{"compound": "Fe2NiB", "space_group": "#82", "system": "(110)-oriented surface", "method": "DFT (r2SCAN)", "WF [eV]": 4.51}